Simulation summary

We ran r²SCAN on near-interface Cu_In in an a-HfO2/a-In3GaZn2O8 stack (a-In3GaZn2O8 side, 0.6 Å from interface 2, site with 6 O nearest neighbors) (remark: one site in one model; one charge is only metastable; the glass itself may hold the carrier; includes a wider rearrangement of the stack; involves a charge at which the stack's own anions bond to each other; not converged with the cell's size) and found that its (+1/0) charge transition level above the VBM of amorphous In3GaZn2O8 is -0.55 eV. We ran HISS on near-interface Zn_Al in an a-Al2O3/a-In3GaZn2O8 stack (a-Al2O3 side, 1.2 Å from interface 2, site with 4 O nearest neighbors) (remark: one site in one model; a metastable level in HSE06; involves a charge at which the stack's own anions bond to each other; the same calculation in HSE06 missed its lab check) and found that its (+1/0) charge transition level above the VBM of amorphous In3GaZn2O8 is 1.47 eV.